Computed values

PBEsol predicts that AgAuGa2Te4 [P1] has a volume per atom of 27.8 A^3/atom.

HSE06 gives Y2ScPt6Pd3 [C2/m] ((010)-plane biaxial strain: +1.5%) a calculated energy gap of 0.00 eV.

LDA predicts that Zr2Hf2CoIrSi4 [C222] has a total magnetic moment per atom of 0.08 μB per atom.

LDA predicts that Ti2N2O [I4/mmm] has a volume per atom of 13.7 A^3/atom.